First-principles data

AsMgPt5 (#123), Ag at the Mg position, 1 in every 4 substituted
functional: GGA-PBEsol
D(E) averaged from about 0.4 eV below to about 0.4 eV above EF: 0.534 states/eV per atom

ordered ZnS0.75Te0.25 (#38), Bi at the Te position, 1 in every 4 substituted
functional: vdW-DF2
theoretical occupied-unoccupied gap: 0.000 eV

AgS2 (#13), neutral Ag vacancy (site 1 of 2), supercell of 24 atoms, under silver-rich conditions
functional: r²SCAN
E_f: 1.56 eV

AgO2Rb (#63), N at the O position, 1 in every 16 substituted
functional: HSE
cell parameter a: 4.717 angstrom
b: 12.45 angstrom
cell parameter along the c axis: 5.922 angstrom
doped-site bond distance d_avg, averaged over the 2 nearest neighbours: 1.983 angstrom
relative variation of the volume per atom: 0.482 %